Calculated properties

A Cr dopant on an Al site (Cr_Al) in alpha-aluminium oxide (space group R-3c, No. 167) (charge 0, spin 3/2, about C3 symmetry, nucleus: Al with 6 O at 1.85 to 1.97 Å, 3.49 Å from the atom with the most spin, mean of 3 alike) was studied in PBEsol on HSE06 geometries, where its ²⁷Al CQ equals 1.86 MHz and its spin density integrated over the atom's Voronoi cell equals 0.002 electrons.